Simulation summary

## orthorhombic CsTiVF6 in Imma
r²SCAN+U results
effective density of valence states at 300 K: 2.2e+20 per cm³
distance to the next valence band of its spin: 0.18 eV

## triclinic La4Co3MnO12 in P-1
r²SCAN+U results
effective density of valence states at 300 K: 1.4e+19 per cm³
distance to the next valence band of its spin: 0.01 eV
distance to the valence top of the other spin: 0.33 eV

## monoclinic BeMnPaO5 in C2/c
r²SCAN+U results
effective density of valence states at 300 K: 1.8e+20 per cm³
distance to the next valence band of its spin: 0.10 eV
distance to the valence top of the other spin: 0.19 eV

## orthorhombic Yb(OH)2Cl in Pnma
r²SCAN+rVV10 results
effective density of valence states at 300 K: 1.2e+20 per cm³
distance to the next valence band of its spin: 0.00 eV

## SrYb2O4 in Pnma
r2SCAN results
effective density of valence states at 300 K: 8.3e+19 per cm³
distance to the next valence band of its spin: 0.00 eV
distance to the valence top of the other spin: 0.51 eV

## Rb2TlVOF5 in I4mm
r²SCAN+U results
effective density of valence states at 300 K: 1.5e+21 per cm³
distance to the next valence band of its spin: 0.95 eV
distance to the valence top of the other spin: 1.00 eV

## triclinic C28H32Cl2MnN8O2 in P-1
r²SCAN+rVV10 results
effective density of valence states at 300 K: 1e+21 per cm³
distance to the next valence band of its spin: 0.46 eV
distance to the valence top of the other spin: 1.81 eV

## triclinic C11H9Br3Cu2N2O2 in P-1
r²SCAN+rVV10 results
effective density of valence states at 300 K: 7.8e+20 per cm³
distance to the next valence band of its spin: 0.00 eV
distance to the valence top of the other spin: 0.03 eV

## BaCo(SeO4)2 in R-3
r²SCAN+U results
effective density of valence states at 300 K: 7.5e+20 per cm³
distance to the next valence band of its spin: 0.07 eV
distance to the valence top of the other spin: 0.36 eV

## trigonal MgMnSnF6 in P312
r²SCAN+U results
effective density of valence states at 300 K: 6.9e+19 per cm³
distance to the next valence band of its spin: 0.54 eV
distance to the valence top of the other spin: 0.75 eV

## rhombohedral CsNa2GdBr6 in R3
r²SCAN+rVV10 results
effective density of valence states at 300 K: 1e+21 per cm³
distance to the next valence band of its spin: 0.00 eV
distance to the valence top of the other spin: 0.02 eV

## Na2Cu3Ge4O12 in P-1
r2SCAN results
effective density of valence states at 300 K: 2.8e+20 per cm³
distance to the next valence band of its spin: 0.23 eV
distance to the valence top of the other spin: 0.29 eV